Computed values

We ran DFT (r2SCAN) on a missing In atom (VIn) in bixbyite In2O3 (ground-state configuration in each charge state) (remark: not checked against measurements) and found that its P_min (q = -3, EF at VBM), lowest principal value of the elastic dipole tensor Pij (P > 0 for expansion) is 6.7 eV, its intermediate principal component of the defect elastic dipole in charge state -3, Fermi energy at the valence-band maximum, positive for a defect that expands the host is 6.7 eV and its highest elastic dipole principal value for the defect with charge -3, Fermi level at the top of the valence band (expansion positive) is 13.3 eV.
We ran DFT (r2SCAN) on an interstitial Mo atom (Mo_{i}) in 4H-SiC (ground-state configuration in each charge state) (remark: the spin is unsure; not checked against measurements) and found that its P_min (q = +2, EF at VBM), lowest principal value of the elastic dipole tensor Pij (P > 0 for expansion) is 9.1 eV, its intermediate principal component of the defect elastic dipole in charge state +2, Fermi energy at the valence-band maximum, positive for a defect that expands the host is 25.6 eV and its highest elastic dipole principal value for the defect with charge +2, Fermi level at the top of the valence band (expansion positive) is 29.9 eV.
When the Au–vacancy pair (AuCu–VCu) in Cu (lowest-energy structure on the migration pathway) is calculated with DFT (PBEsol) (remark: a rival form or path lies close; this method missed its lab check), the algebraically smallest eigenvalue of Pij, the elastic dipole tensor (positive if the crystal expands) is 1.3 eV, the median of the three elastic dipole tensor eigenvalues (positive when the crystal tends to expand) is 2.7 eV and the maximum eigenvalue of the elastic dipole tensor Pij (positive = expansive) is 3.2 eV.
When an interstitial H atom (H_{i}) in zinc blende BAs (ground-state configuration in each charge state) is calculated with DFT (r2SCAN) (remark: not checked against measurements), the P_min (q = +1, EF at VBM), lowest principal value of the elastic dipole tensor Pij (P > 0 for expansion) is 4.2 eV, the intermediate principal component of the defect elastic dipole in charge state +1, Fermi energy at the valence-band maximum, positive for a defect that expands the host is 4.3 eV and the highest elastic dipole principal value for the defect with charge +1, Fermi level at the top of the valence band (expansion positive) is 13.4 eV.